{"compound": "Fe-Ni compound Fe4Ni", "system": "thin film exposing the (001) face, slab thickness of about 7 Å", "method": "PBEsol", "workfunction [eV]": 3.93}
{"compound": "TaP", "space_group": "P-6m2", "system": "(11-20) surface, 8.3 Å film", "method": "PBEsol", "workfunction [eV]": 4.00}